Q: What does PET-OMat-S (machine-learned potential) give for TiMo3 (P4/mmm, #123)?
A: The lowest Γ-point phonon frequency excluding acoustic modes (imaginary reported as negative) is 173.6 1/cm.

Q: What does PBEsol give for PtCuAl (Imm2, #44) (remark: without LO-TO splitting)?
A: The ω_max(Γ) is 286 1/cm.